Computed values

Crystal & Symmetry & Case & Method & Remark & Result \\
\hline
amorphous multicomponent oxide with In, Ga and Zn cations in a mole ratio of 2:1:2 & - & O atom (of those within 4 Å) whose 1s level changes most at an O vacancy holding one H (charge -1; with two electrons trapped on metals) & r2SCAN ΔSCF & not checked against measurements; a learned potential made the glass; most sites may ionize in a larger cell; some sites aren't minima in HSE06; some sites include a lasting rearrangement of the glass; most sites are probably less stable than at charge +1 & 1-sigma scatter of the oxygen 1s core-electron binding energy shift (ΔCEBE) across 10 sites 0.55 eV \\
otherwise H-covered Si(110) & - & band of the Si-H stretch of SiH bonded to three Si (one mode per cell) at the reacting site after the step SiH3* → SiH* + H2(g) (at two bonded surface atoms (Si-SiH3 and Si-H)), 1.3 nm² cell & PBEsol & not checked against measurements; the product may have lower forms; rough, from few k-points & in-plane infrared intensity Ix + Iy per cell 62 km/mol \\
amorphous InZnO_x (In/Zn = 1/3) & - & In atom (with a share of the trapped electrons; neighbours O at 2.10, 2.17, 2.19 and 2.23 Å; nearest metal In at 2.88 Å; 3.65 Å from the defect) at interstitial H (charge -1; as a hydroxyl; nearest metals Zn at 2.3 Å, Zn at 2.3 Å, Zn at 2.4 Å, Zn at 2.5 Å and Zn at 2.7 Å) & LAK on r2SCAN geometries & such values missed their lab check, which had only other elements; a learned potential made the glass; it may ionize in a larger cell; metals trap two of the electrons, and in HSE06 such forms are almost never as stable as charge +1; includes a lasting rearrangement of the glass & C_Q (e²qQ/h) of ¹¹⁵In 167 MHz; electric-field-gradient (EFG) asymmetry η 0.79 \\
gas-phase reaction CH3CH2OH + cyclo[OSiH2OSiH2] → CH3CH2OSiH2OSiH2OH & - & second reactant: a molecular model of a siloxane ring of two Si; surface modeled: silica & transition-state theory with Eckart tunneling on PBE0-D3(BJ)//ωB97X-D3(BJ) & not checked against measurements & log₁₀ of the second-order rate constant (cm³ molecule⁻¹ s⁻¹) in the infinite-pressure limit at 100 °C -17.2; log₁₀ of the second-order rate constant (cm³ molecule⁻¹ s⁻¹) in the infinite-pressure limit at 200 °C -16.7; log₁₀ of the second-order rate constant (cm³ molecule⁻¹ s⁻¹) in the infinite-pressure limit at 300 °C -16.3; log₁₀ of the second-order rate constant (cm³ molecule⁻¹ s⁻¹) in the infinite-pressure limit at 400 °C -16.0 \\
C2H6 adsorbed on Si-terminated CoSi2(111) & - & - & rev-vdW-DF2 & - & adsorbate C–H bond length 1.10 Å; d(C–C) in the adsorbate 1.53 Å \\
surface dissociation step CH3N(CH)CH2CH2N(CH3)CH3* + * → CH3N(C)CH2CH2N(CH3)CH3* + H* on Al/Ni-terminated NiAl(110) & - & - & rev-vdW-DF2 & this method missed its lab check & Ea from the adsorbed reactant 0.76 eV \\
Ce-doped monoclinic HfO2 (P21/c) with 6.25% of cation sites substituted & - & film constrained in plane to the (111) net of the polar phase, biaxially strained by 0%, own lowest-energy orientation, alloy modeled by one Hf30Ce2O64 SQS & r2SCAN+rVV10 & the monoclinic phase is strongly distorted & mean Born charge of cerium 5.38 e; mean Born charge of hafnium 5.24 e; mean Born charge of oxygen -2.62 e \\
Cu & Fm-3m & Zn on Cu's site next to a vacancy of Cu, in the lowest form on its migration path & r2SCAN & a rival form or path lies close; the same calculation in PBEsol missed its lab check & relaxation volume ΔV_rel -2.1 Å3 \\
formation of MoCl3 and CH3Cl from MoCl4 and CH3 via gas-phase abstraction & - & - & r2SCAN-D4//ωB97X-D3(BJ) & the same calculation in ωB97M-V missed its lab check on transition metals' reaction enthalpies & enthalpy of reaction at 298 K 15.9 kJ/mol \\
aqueous [Au(C2H7NO)(H2O)]⁺ & - & linear, singlet, ligand bound by 1 amine N, protonated at alcohol O; ligand, in any protonation state: ethanolamine & B3LYP-D4/C-PCM with no outer waters & - & O–H bond length of the H with the most positive partial charge 0.974 Å; ZPE 331.2 kJ/mol; number of atoms directly bonded to the gold atom 2 \\
hcp Ru(10-11) with 7.6 nm⁻² of O, randomly deposited and then annealed & - & mean of 2 samples, cut with its top layer 0.34 Å above the next, 105 Å² surface cell & r2SCAN + Boltzmann transport & this method missed its lab check & diffuse scattering fraction 1 - p (0 for specular scattering) 0.880; surface-scattering contribution to the resistivity–thickness product per surface, thick-film limit, averaged over current directions 7.93 μΩ cm nm; surface-scattering contribution to the resistivity–thickness product per surface, thick-film limit, current along [1-210] 8.03 μΩ cm nm; surface-scattering contribution to the resistivity–thickness product per surface, thick-film limit, current along [10-1-2] 7.83 μΩ cm nm \\
product complex of the gas-phase reaction Hf(CH3O)3Cp + SiH3OH → Hf(OSiH3)(CH3O)2Cp + CH3OH & - & singlet; second reactant: a molecular model of a lone silanol, in its smallest model; surface modeled: silica & ωB97X-D3(BJ) & - & S − ΣS(free reactants) at 298 K, 1 bar -190.4 J/(mol K); Hirshfeld partial charge summed over the first reactant's atoms 0.18 e \\
N on O's site in amorphous In-Ga-Zn oxide (In:Ga:Zn = 1:3:2) & - & at an O site originally bonded to Ga at 1.87 Å, In at 2.07 Å, In at 2.07 Å & DD-PBE0 & a learned potential made the glass; not checked against measurements, and a related check on crystals missed; one site in one model & incorporation energy of ½N2 into the O vacancy (initial charge 0, final charge -1, Fermi energy at the CBM, negative if exothermic) 0.39 eV; incorporation energy of ½N2 into the O vacancy (initial charge +2, final charge -1, Fermi energy at the CBM, negative if exothermic) -2.12 eV \\
Mo(111) with adsorbed H2 & - & - & detailed balance with unit sticking on optB88-vdW//rev-vdW-DF2 & the same calculation in rev-vdW-DF2 missed its lab check on binding energies & log10 k_des (s⁻¹) at 200 °C 12.8; log10 k_des (s⁻¹) at 300 °C 13.0; log10 k_des (s⁻¹) at 400 °C 13.2 \\
Zn(acac) adsorbed on Pt(111) & - & acac: acetylacetonate & RPBE//rev-vdW-DF2 & the same calculation in rev-vdW-DF2 missed its lab check & formation energy relative to Zn(s), CH4(g), H2O(g) and H2(g) 5.43 eV \\
gaseous Hf(NMe2)(OMe) & - & name: (dimethylamido)(methoxo)hafnium & r2SCAN-D4//ωB97X-D3(BJ) & not checked against measurements & vertical ionisation energy (VIE) 5.93 eV; IP_ad 5.49 eV \\